DFT results

compound; symmetry; theory; formation energy per atom [eV per atom]
Cs2TeSeS4; P1; PET-OMAD-S (machine-learned potential); -0.6